First-principles data

| compound | space group | theory | bulk modulus [GPa] |
|---|---|---|---|
| orthorhombic Mn5TeCl9 | #18 | r2SCAN meta-GGA | 41 |
| tetragonal titanium iron cobalt boride (Ti3FeCo4B2) | #127 | r2SCAN meta-GGA | 218 |
| orthorhombic rubidium nickel chromium telluride (Rb2NiCr2Te4) | #69 | r2SCAN+rVV10 | 19 |
| cubic intermetallic MnBe4Al | #216 | r2SCAN meta-GGA | 122 |
| orthorhombic yttrium copper oxide (Y2Cu2O5) | #33 | r2SCAN+U | 130 |
| trigonal iron ruthenium silicide (Fe2Ru3Si) | #164 | r2SCAN meta-GGA | 256 |
| monoclinic sodium barium magnesium iodide (Na2BaMgI6) | #7 | r2SCAN meta-GGA | 18 |
| monoclinic Tc4Cr2NaO5F13 | #5 | r2SCAN+U | 50 |
| hexagonal zirconium beryllium silicide (Zr3Be4Si2) | #189 | r2SCAN meta-GGA | 137 |
| tetragonal tungsten germanide (WGe2) | #139 | r2SCAN meta-GGA | 191 |
| trigonal intermetallic Sr2NiRh2 | #164 | r2SCAN meta-GGA | 38 |
| Co6Ir2B | P42/m | r2SCAN meta-GGA | 211 |